{"formula": "Li2HgBr2", "sg": "I4/mmm", "xc": "r²SCAN+rVV10", "volume [Å³/atom]": 24}
{"formula": "SrBO2(ClO2)", "sg": "Cm", "xc": "r²SCAN", "volume [Å³/atom]": 16}
{"formula": "Ag2ZnI4", "sg": "Pmn21", "xc": "r²SCAN", "volume [Å³/atom]": 37}
{"formula": "Nb6AlTe", "sg": "Pm-3", "xc": "r²SCAN", "volume [Å³/atom]": 18}